Simulation summary

Q: What does r2SCAN give for Ba4Re6O19 in I23?
A: The reflectance dip wavelength is 480 nm and the reflectivity at the dip wavelength is 6 %.

Q: What does r2SCAN give for YPt2O4 in I41/a?
A: The formation energy from the elements is -1.82 eV atom⁻¹.